First-principles data

| Formula | Symmetry | Theory | ε_inf | Optical refractive index | Birefringence | Normal-incidence reflectance below the band gap | Clamped-ion polarisability [Å³ per formula unit] |
|---|---|---|---|---|---|---|---|
| Ca6HfO8 | Fm-3m | HSE | 3.20 | 1.79 | 0.000 | 0.080 | 21.9 |
| CaBi2B4O10 | P-1 | HSE | 3.52 | 1.88 | 0.083 | 0.093 | 22.0 |